AM05 gives IrNi8 in I4/mmm a magnetic moment per atom of 0.63 μ_B/atom.